We ran EAM (force field) on Mo2Ti in Fmmm (ε_[010] = +1%, uniaxial) and found that its V/N is 16.3 Å³ per atom.
We ran r2SCAN+rVV10 on Sb2Se2Te in R-3m (biaxially strained by -2% in the (0001) plane) and found that its computed electronic band gap is 0.60 eV.